Calculated properties

* amorphous indium gallium zinc oxide with an atomic ratio of In:Ga:Zn = 5:1:6, O atom (bonded to 1 In and 3 Zn; to 2 In and 2 Zn without the defect; 2.36 Å from the defect) at an O vacancy holding one H (charge -1; as H on metal; the missing O was bonded to 4 Zn; nearest metals Zn at 1.8 Å, Zn at 1.9 Å, Zn at 2.1 Å, Zn at 2.1 Å and Ga at 3.5 Å): LAK on r²SCAN geometries (remark: such values missed their lab check; a learned potential made the glass; it may ionize in a larger cell; metals trap two of the electrons, and in HSE06 such forms are almost never as stable as charge +1) ¹⁷O quadrupolar coupling constant C_Q 0.98 MHz
* In2O3 (amorphous), O atom (of a hydroxyl; neighbours In at 2.10 Å (which has 5 O), In at 2.27 Å (6 O); H at 0.981 Å; 0.98 Å from the defect) at interstitial H (charge +1; as a hydroxyl; nearest metals In at 2.6 Å, In at 2.6 Å, In at 2.6 Å, In at 2.7 Å and In at 2.8 Å), 1 eV broadening, energy scale calibrated to ZnO's measured peak: r²SCAN with half a core hole (remark: such values missed their lab check; a learned potential made the glass) O K-edge XANES onset energy at σ = 0.25 Mb 532.55 eV, centroid energy of the O K-edge absorption spectrum between 528 and 548 eV 540.11 eV, location of the 1st of 4 maxima in the O K-edge absorption cross-section 534.3 eV, O K-edge NEXAFS peak energy (2nd peak out of 4) 539.4 eV, E_peak (O K-edge absorption, peak 3 of 4) 542.3 eV, position of the 4th of 4 absorption peaks at the O K edge 546.5 eV
* Ni occupying Cu sites at the (211) twin boundary of θ-CuAl2, substituting on the most open Cu site, one solute atom per 0.74 nm²: DFT-r2SCAN (remark: not checked against measurements) segregation energy relative to a substitutional site in bulk CuAl2 (negative = favorable segregation) -0.01 eV
* monoclinic zirconia (P2_1/c, monoclinic), zirconium-site osmium, charge +1, spin 3/2, about C1 symmetry, nucleus: O with 1 Os at 2.03 Å and 3 Zr at 2.19 to 2.35 Å, 2.03 Å from the atom with the most spin: r²SCAN on HSE06 geometries (remark: in a test radical the isotropic part was over 25% off the all-electron value) isotropic part of the ¹⁷O hyperfine tensor -6.40 MHz, A_dip(¹⁷O) (A∥ = A_iso + 2A_dip) 2.85 MHz
* aluminum antimonide, antimony-site bismuth, in the growth that favours it most, with chemical potentials relative to the elements of 0 eV for Bi and -0.48 eV for Sb: r²SCAN+rVV10 with HSE06 band edges (remark: not checked against measurements) defect formation energy at the valence band maximum (q = 0) 0.07 eV, defect formation enthalpy with the Fermi energy at midgap 0.07 eV
* fragmentation Ta(CH3O)4(NH2)(a) → Ta(CH3O)4(a) + NH2(a) on (10-11)-oriented ε-TaN with nitrogen termination: harmonic transition-state theory on r²SCAN+rVV10//rev-vdW-DF2 (remark: the same calculation in rev-vdW-DF2 missed its lab check on barriers) log10 of the site-normalized backward rate constant in s⁻¹ at unit coverages, 300 °C -4.4
* 4H-silicon carbide (P6_3mc, hexagonal), silicon-site scandium neighboring carbon on the silicon site, in its lowest form at each charge: DD-r²SCAN (remark: not checked against measurements) defect relaxation volume for q = 0 4.4 Å³, strain derivative of the formation energy in charge state 0 under tensile biaxial strain in the (001) plane -223 meV/%, strain sensitivity of the defect formation energy under [100] uniaxial tensile stress, signed minimum over orientations (q = 0) -140 meV/%, strain derivative of the defect formation energy for uniaxial stress along [100] (tensile strain positive), charge state 0, maximum over defect orientations 13 meV/%
* luzonite Ga3AlAs4 (P-43m), Sr on Al's site, an ordered alloy, with the pure elements as reservoirs: DFT-HSE06 (remark: not converged with the cell's size; not checked against measurements) defect formation energy at the valence band maximum (q = +1) 1.94 eV